Calculated properties

PdAg₂F₅ in P-1, neutral Ag monovacancy (V_Ag), supercell size: 32 atoms, reference: pure elements by DFT-PBEsol => formation energy 0.1 eV
Sr₄Zn₃Si in Pmm2, neutral Zn monovacancy (V_Zn) (site 3 of 3), supercell size: 32 atoms, reference: pure elements by BEEF-vdW (remark: doubtful: it includes the strain energy of another functional's geometry) => formation energy 0.7 eV
Ga₅Al₂P₇ in R3m, neutral P monovacancy (V_P) (site 3 of 7), supercell size: 42 atoms, reference: pure elements by PET-OMat-S (machine-learned potential) => formation energy 3.1 eV
scheelite-type YVO₄, neutral vanadium monovacancy (v_V), supercell size: 24 atoms, reference: pure elements by DFT-r2SCAN => formation energy 16.6 eV
Ga3AlP3Sb in R3m, neutral Sb vacancy, 32-atom cell, from the pure elements by DFT-PBEsol (remark: doubtful) => formation energy 1.7 eV
Mg₁₂In₃Ga in P4/mmm, neutral antisite In on the Mg sublattice (In_Mg) (site 5 of 5), supercell size: 32 atoms, reference: pure elements by TM (remark: doubtful: it includes the strain energy of another functional's geometry) => formation energy -0.1 eV
PtGeTe in Pca21, neutral Pt-on-Ge antisite, 24-atom cell, from the pure elements by r2SCAN+SOC (remark: doubtful: it includes the strain energy of another functional's geometry) => formation energy 2.2 eV
Ca₃MgO₄ in P4/mmm, neutral antisite Mg on the Ca sublattice (Mg_Ca) (site 2 of 2), supercell size: 32 atoms, reference: pure elements by DFT-PBEsol => formation energy 0.8 eV
Mg2ZrSnO6 in R3, neutral Mg vacancy (site 2 of 2), 40-atom cell, from the pure elements by PET-OMat-S (machine-learned potential) => formation energy 8.2 eV
ScHf₅Si₄ in P4/m, neutral Hf monovacancy (V_Hf) (6-fold site), supercell size: 40 atoms, reference: pure elements by DFT-r2SCAN => formation energy 3.8 eV
In₃AlAs₂Sb₂ in P1, neutral As monovacancy (V_As) (next to 2 Al and 2 In), supercell size: 32 atoms, reference: pure elements by DFT-r2SCAN => formation energy 3.1 eV
CaFe₂Ni₃ in P6/mmm, neutral Ni monovacancy (V_Ni), supercell size: 36 atoms, reference: pure elements by BEEF-vdW (remark: doubtful: it includes the strain energy of another functional's geometry) => formation energy 1.7 eV
HfTiSi2O8 in C222, neutral Hf vacancy, 48-atom cell, from the pure elements by MACE-MPA-0+D3(BJ) (machine-learned potential) => formation energy 14.9 eV
In₅AlSb₆ in P3m1, neutral Li at an interstitial site (Liᵢ), supercell size: 36 atoms, reference: pure elements by N12 (remark: doubtful: it includes the strain energy of another functional's geometry) => formation energy -0.1 eV
TiWCN in P3, neutral W monovacancy (V_W) (next to 3 C and 3 N), supercell size: 36 atoms, reference: pure elements by DFT-PBEsol => formation energy 6.6 eV
Sr₂Ni₄SnSb₃ in P-4m2, neutral antisite Sn on the Sr sublattice (Sn_Sr), supercell size: 30 atoms, reference: pure elements by r2SCAN+rVV10 => formation energy 2.9 eV
Zr₃TaN₂ in Cmcm, neutral N monovacancy (V_N) (next to 1 Ta and 5 Zr), supercell size: 24 atoms, reference: pure elements by DFT-HSE06 (remark: doubtful: it includes the strain energy of another functional's geometry) => formation energy 4.0 eV
V₁₅Co in Cmmm, neutral vanadium monovacancy (v_V) (site 4 of 7), Co-rich case, periodic cell with 32 atoms by PET-OMat-S (machine-learned potential) => formation energy 2.6 eV
AgS2 in Pa-3, neutral Ag vacancy, 24-atom cell, S-rich by DFT-PBEsol => formation energy 0.6 eV
Ti8CO4 in P-4m2, neutral Ti vacancy (next to 3 O), 26-atom cell, from the pure elements by DFT-PBEsol => formation energy 1.9 eV
Y8PTe4Se3 in R-3m, neutral He interstitial, 32-atom cell, from the pure elements by r2SCAN+SOC (remark: doubtful: it includes the strain energy of another functional's geometry) => formation energy 1.7 eV
BaMg2Sb2 in C2/c, neutral Sb interstitial, 40-atom cell, from the pure elements by DFT-HSE06 (remark: doubtful: it includes the strain energy of another functional's geometry) => formation energy 1.5 eV
Ac₂MnNiO₆ in C2/m, neutral antisite Ni on the Mn sublattice (Ni_Mn), supercell size: 40 atoms, reference: pure elements by DFT-r2SCAN => formation energy 3.7 eV
Ti₈Sn in I4/mmm, neutral antisite Sn on the Ti sublattice (Sn_Ti) (next to 2 Sn and 10 Ti), Sn-rich case, periodic cell with 27 atoms by DFT (LDA) (remark: doubtful: it includes the strain energy of another functional's geometry) => formation energy -0.9 eV
LaMnFeSi₂ in I-4m2, neutral antisite Fe on the Si sublattice (Fe_Si), supercell size: 25 atoms, reference: pure elements by PET-OMat-S (machine-learned potential) => formation energy 2.2 eV
ZrTi₂N₃ in P-3m1, neutral Zr monovacancy (V_Zr), supercell size: 48 atoms, reference: pure elements by PET-MAD-S 1.6 (machine-learned potential) => formation energy 2.5 eV
Ta4NbMo3 in Pmmm, neutral Nb-on-Ta antisite (next to 6 Mo, 2 Nb and 6 Ta), 32-atom cell, from the pure elements by DFT-PBEsol => formation energy 0.1 eV
Fr₃As in P6₃/mmc, neutral As self-interstitial (Asᵢ), As-rich case, periodic cell with 24 atoms by revTPSS (remark: doubtful: it includes the strain energy of another functional's geometry) => formation energy 1.1 eV
Sn₃Si₁₃ in Cm, neutral antisite Sn on the Si sublattice (Sn_Si) (site 3 of 13), Sn-rich case, periodic cell with 48 atoms by N12 (remark: doubtful: it includes the strain energy of another functional's geometry) => formation energy 0.0 eV
YScAgIn in F-43m, neutral antisite Ag on the In sublattice (Ag_In), supercell size: 32 atoms, reference: pure elements by r2SCAN+SOC => formation energy 0.8 eV
L12 CrPd₃, neutral H at an interstitial site (Hᵢ), Cr-rich case, periodic cell with 32 atoms by DFT-PBEsol => formation energy 0.0 eV
Ga₂Te₂BrI in Cm, neutral He at an interstitial site (Heᵢ), supercell size: 36 atoms, reference: pure elements by MACE-MPA-0+D3(BJ) (machine-learned potential) => formation energy 0.2 eV